DFT results

Mo2Se3Te (space group P3m1), +1.6% biaxial strain in the (0001) plane | rev-vdW-DF2 | hole mass (harmonic mean over directions): 1.060 m_e | energy relative to the unstrained cell: 6.454 meV/atom | mean in-plane stress, positive in tension: 2.989 GPa